DFT results

- VWSi2C4 in P3m1, 1 + 1 superlattice: revPBE calculated band-gap energy 0.0 eV